Computed values

Compound & Symmetry & Theory & Result \\
\hline
Bi3O9TaTi & P2_1 & r2SCAN + spin-orbit coupling & valence-band spin-splitting energy 7 meV; spin splitting Δ_CB 97 meV; CB spin-splitting coefficient α 0.48 eV Å \\
CaCl9Rb3Sn2 & P-3m1 & r2SCAN + spin-orbit coupling & valence-band spin-splitting energy 0.00 meV; spin-splitting parameter α of the valence band 0.00 eV Å; split-off gap in the conduction band 0.45 eV; spin splitting Δ_CB 0.00 meV; CB spin-splitting coefficient α 0.00 eV Å \\
GeHf2O8Zr & I-42m & r2SCAN + spin-orbit coupling & valence-band spin-splitting energy 0.00 meV; spin splitting Δ_CB 33 meV \\
Gd2S3-type scandia & - & r2SCAN + spin-orbit coupling & valence-band spin-splitting energy 0.00 meV; spin-splitting parameter α of the valence band 0.00 eV Å; spin splitting Δ_CB 0.00 meV; CB spin-splitting coefficient α 0.00 eV Å \\
GeKS4Y & P2_1 & r2SCAN + spin-orbit coupling & valence-band spin-splitting energy 0.00 meV; spin splitting Δ_CB 2 meV \\
Ba6BiPSb2 & P2_1/c & r2SCAN + spin-orbit coupling & valence-band spin-splitting energy 0.00 meV; spin-splitting parameter α of the valence band 0.00 eV Å; spin splitting Δ_CB 0.00 meV; CB spin-splitting coefficient α 0.00 eV Å \\
HfPoSe4 & P2/m & r2SCAN + spin-orbit coupling & valence-band spin-splitting energy 0.00 meV; spin-splitting parameter α of the valence band 0.00 eV Å; spin splitting Δ_CB 0.00 meV; CB spin-splitting coefficient α 0.00 eV Å \\
Pt3S6SnTl2 & P-3m1 & r2SCAN + spin-orbit coupling & valence-band spin-splitting energy 0.00 meV; spin-splitting parameter α of the valence band 0.00 eV Å; spin splitting Δ_CB 0.00 meV; CB spin-splitting coefficient α 0.00 eV Å \\
C4H10N2O & P21/c & r2SCAN + spin-orbit coupling & valence-band spin-splitting energy 0.00 meV; spin-splitting parameter α of the valence band 0.00 eV Å; spin splitting Δ_CB 0.00 meV; CB spin-splitting coefficient α 0.00 eV Å \\
(C8H12N2)(C2H2O4) & P-1 & r2SCAN + spin-orbit coupling & valence-band spin-splitting energy 0.00 meV; spin-splitting parameter α of the valence band 0.00 eV Å; spin splitting Δ_CB 0.00 meV; CB spin-splitting coefficient α 0.00 eV Å \\
Au2GeSe4Sr & I222 & r2SCAN + spin-orbit coupling & valence-band spin-splitting energy 28 meV; spin-splitting parameter α of the valence band 0.26 eV Å; spin splitting Δ_CB 0.00 meV; CB spin-splitting coefficient α 0.15 eV Å \\
Sr5In2As6 & Pbam & r2SCAN + spin-orbit coupling & valence-band spin-splitting energy 0.00 meV; spin-splitting parameter α of the valence band 0.00 eV Å; spin splitting Δ_CB 0.00 meV; CB spin-splitting coefficient α 0.00 eV Å \\
BaSe3SrZn & Pnma & r2SCAN + spin-orbit coupling & valence-band spin-splitting energy 0.00 meV; spin-splitting parameter α of the valence band 0.00 eV Å; spin splitting Δ_CB 0.00 meV; CB spin-splitting coefficient α 0.00 eV Å \\
hexagonal monocalcium aluminate & - & r2SCAN + spin-orbit coupling & valence-band spin-splitting energy 0.00 meV; spin splitting Δ_CB 0.00 meV \\
C6H12PN3S & R3m & r2SCAN + spin-orbit coupling & valence-band spin-splitting energy 0.00 meV; spin splitting Δ_CB 0.00 meV \\
InNaS2 & R-3m & r2SCAN + spin-orbit coupling & valence-band spin-splitting energy 0.00 meV; spin-splitting parameter α of the valence band 0.00 eV Å; spin splitting Δ_CB 0.00 meV; CB spin-splitting coefficient α 0.00 eV Å \\
Al4O10Sr3Zn & Pca2_1 & r2SCAN + spin-orbit coupling & valence-band spin-splitting energy 3 meV; spin splitting Δ_CB 0.00 meV \\
Br8In3K3Mg & R-3m & r2SCAN + spin-orbit coupling & valence-band spin-splitting energy 0.00 meV; spin-splitting parameter α of the valence band 0.00 eV Å; spin splitting Δ_CB 0.00 meV; CB spin-splitting coefficient α 0.00 eV Å \\
alpha-Bi5IO7 & - & r2SCAN + spin-orbit coupling & valence-band spin-splitting energy 0.00 meV; spin-splitting parameter α of the valence band 0.00 eV Å; spin splitting Δ_CB 0.00 meV; CB spin-splitting coefficient α 0.00 eV Å \\
BrCdCl2Cs & P4/mmm & r2SCAN + spin-orbit coupling & valence-band spin-splitting energy 0.00 meV; spin-splitting parameter α of the valence band 0.00 eV Å; spin splitting Δ_CB 0.00 meV; CB spin-splitting coefficient α 0.00 eV Å \\
C22H34O4 & P-1 & r2SCAN + spin-orbit coupling & valence-band spin-splitting energy 0.00 meV; spin-splitting parameter α of the valence band 0.00 eV Å; spin splitting Δ_CB 0.00 meV; CB spin-splitting coefficient α 0.00 eV Å \\
C15H9F3O2 & P21 & r2SCAN + spin-orbit coupling & valence-band spin-splitting energy 0.00 meV; spin splitting Δ_CB 0.00 meV \\
AcK2LaO4 & P2/m & r2SCAN + spin-orbit coupling & valence-band spin-splitting energy 0.00 meV; spin-splitting parameter α of the valence band 0.00 eV Å; spin splitting Δ_CB 0.00 meV; CB spin-splitting coefficient α 0.00 eV Å \\
Pb2Se3Sn & Immm & r2SCAN + spin-orbit coupling & valence-band spin-splitting energy 0.00 meV; spin-splitting parameter α of the valence band 0.00 eV Å; spin splitting Δ_CB 0.00 meV; CB spin-splitting coefficient α 0.00 eV Å \\
N2SeZr2 & P6_3/mmc & r2SCAN + spin-orbit coupling & valence-band spin-splitting energy 0.00 meV; spin-splitting parameter α of the valence band 0.00 eV Å; spin splitting Δ_CB 0.00 meV; CB spin-splitting coefficient α 0.00 eV Å \\
half-Heusler RuSbTa & - & r2SCAN + spin-orbit coupling & valence-band spin-splitting energy 25 meV; spin-splitting parameter α of the valence band 0.34 eV Å; spin splitting Δ_CB 0.00 meV; CB spin-splitting coefficient α 0.06 eV Å \\
Tl3AgI5 & P-62c & r2SCAN + spin-orbit coupling & valence-band spin-splitting energy 0.00 meV; spin splitting Δ_CB 4 meV \\
C9H10N2OS & P21 & r2SCAN + spin-orbit coupling & valence-band spin-splitting energy 0.00 meV; spin splitting Δ_CB 0.00 meV \\
BaLa4Si3O13 & P63 & r2SCAN + spin-orbit coupling & valence-band spin-splitting energy 0.00 meV; spin splitting Δ_CB 5 meV \\
RbAu2PS4 & I222 & r2SCAN + spin-orbit coupling & valence-band spin-splitting energy 36 meV; spin-splitting parameter α of the valence band 0.27 eV Å; spin splitting Δ_CB 76 meV \\
rubidium carbodiimide (Rb2CN2) & C2/m & r2SCAN + spin-orbit coupling & valence-band spin-splitting energy 0.00 meV; spin-splitting parameter α of the valence band 0.00 eV Å; spin splitting Δ_CB 0.00 meV; CB spin-splitting coefficient α 0.00 eV Å \\
BrClRh2Se2 & Cm & r2SCAN + spin-orbit coupling & valence-band spin-splitting energy 4 meV; spin splitting Δ_CB 2 meV \\